Calculated properties

TiPtSSe<sub>3</sub> [P3m1], on the lattice of SnPtSSe3
functional: r²SCAN+D3(BJ)
remark: doubtful: the gap is so narrow that the bands may be crossed or inverted
calculated lowest direct band-gap energy E<sub>dir</sub>: 0.086 eV